LAK run on AuSn2In in I-4m2, on the lattice of AuAg2In (remark: doubtful) finished: average v_F = 13.06 10⁵ m/s